Calculations on Ge substituting for Cu in chalcopyrite CuInS2 [I-42d] (1 in 8) with r2SCAN+D3(BJ) yield a substitution energy E_sub of 2.76 eV.
With r2SCAN, we obtain for IrRh3Al12 [Imm2, #44] a volume of 15.2 A^3/atom.
Calculations on the trirutile nickel tantalate (100) surface (7.1 Å slab) with r2SCAN+rVV10 yield a conduction band minimum below the vacuum level of 5.57 eV.
Calculations on Ag7CuAu [Cm, #8] with HISS yield an electronic DOS in a window of about ±0.4 eV centered on the Fermi energy of 0.211 states/eV per atom and an Ag7Cu2–Ag7Au2 mixing energy (C2/m endmembers as reference) of -3.948 meV per atom.
With PBEsol, we obtain for Cd substituting for Cu (next to 4 Ag, 4 Co and 4 Cu) in CoAgCu3 [I4mm] (1 in 15) a cell length a of 2.625 Å, a lattice parameter c of 18.27 Å, an average distance from the impurity site to the 12 nearest atoms of 2.706 Å and a relative change in mean atomic volume of 2.534 %.
With PET-OMat-S (machine-learned potential), we obtain for a neutral Fe_{Eu} center in EuFe2P2 [I4/mmm, #139] (relative to the pure elements, supercell of 25 atoms) an energy of formation of 3.96 eV.
Calculations on the Pd6AuZn2 (001) surface [Fmmm, #69] (12.0 Å slab) with PBEsol yield a computed bandgap of 0.00 eV.
Calculations on Ag2ZnBr4 [P-42m] with BLYP yield an electron effective mass m* of 0.29 m_0.
With HSE06, we obtain for the (010) surface of BiTeS [C2/m] (4.3 Å film) a conduction band minimum below the vacuum level of 4.04 eV.
Calculations on the V4AuSiC2 (11-20) surface [P-6m2, #187] (4.4 Å slab) with HSE06 yield an electronic DOS in a window of about ±0.2 eV centered on the Fermi energy of 0.367 states/eV per atom.
With MACE-MPA-0 (machine-learned potential), we obtain for Nb8Ni3Pt [C2/m] a G_H of 40.15 GPa, a Hill-averaged Young's modulus of 112.6 GPa, a highest Γ-point phonon frequency of the simulation cell of 217.4 cm⁻¹, a Nb2Pt–Nb2Ni mixing energy (Fmmm endmembers as reference) of -0.404 meV per atom, a Poisson's ratio from the Hill-averaged bulk and shear moduli of 0.402 and a longitudinal sound velocity v_l (polycrystalline) of 5.058 km/s.
With HSE06, we obtain for Lu substituting for Sc in Ba3Sc2ZrO9 [P-3m1] (1 in 4) (remark: doubtful: it includes the strain energy of another functional's geometry) a substitution energy E_sub of 0.59 eV.
Calculations on YPtSi [Pnma] with r2SCAN yield an electronic DOS in a window of about ±0.4 eV centered on the Fermi energy of 0.370 states/eV per atom.
Calculations on a sheet of YInI6 [C2] (3 layers) with HSE06+D3 yield an ionization potential (IP) of 7.10 eV.
Calculations on a neutral Ta_{Nb} center in TiTa2NbC4 [P4/mmm, #123] (supercell of 32 atoms) with TPSS yield an electronic DOS in a window of about ±0.4 eV centered on the Fermi energy of 0.318 states/eV per atom.
Calculations on a neutral V_{Pb} center (site 1 of 2) in Pb6S5Te [C2/m, #12] (supercell of 36 atoms) with r2SCAN yield a computed widest band gap in the vicinity of the Fermi level of 0.985 eV and a computed ε(lowest unoccupied) − ε(highest occupied) of 0.000 eV.
With r2SCAN+SOC, we obtain for Se substituting for Br (site 1 of 2) in Rb2WClBr5 [I4mm] (1 in 20) an electronic DOS in a window of about ±0.4 eV centered on the Fermi energy of 0.586 states/eV per atom.
With r2SCAN+SOC, we obtain for a Mo_{Y} center in tetragonal yttrium dicarbide (1 out of 16) a substitution energy E_sub of 4.12 eV.
Calculations on the Nb5Al (010) surface [Cmmm, #65] (13.6 Å slab) with PBEsol yield a surface energy per unit area of 2.66 J m⁻².
Calculations on the (001) surface of MgYRh [Pnma] (12.7 Å film) with TM yield an electronic DOS in a window of about ±0.2 eV centered on the Fermi energy of 0.542 states/eV per atom.
Calculations on the CdHg2Zn2Se5 (11-20) surface [R3m, #160] (8.4 Å slab) with SOGGA yield a conduction band minimum below the vacuum level of 4.41 eV.
With HSE06, we obtain for the (010) surface of Cd3S2Te [Fdd2] (6.4 Å film) an ionization potential (IP) of 6.25 eV.
Calculations on a neutral V_{In} center (site 2 of 2) in KYIn2I6 [R3, #146] (supercell of 30 atoms) with DSH yield a computed widest band gap in the vicinity of the Fermi level of 2.296 eV, a computed ε(lowest unoccupied) − ε(highest occupied) of 1.538 eV, a total spin moment per cell of 1 Bohr magnetons and a highest spin moment of any atom of 0.373 Bohr magnetons.
Calculations on Ga4Te2SeS [Pm, #6] with SCAN (remark: doubtful: it includes the strain energy of another functional's geometry) yield a formation energy of -0.50 eV atom⁻¹.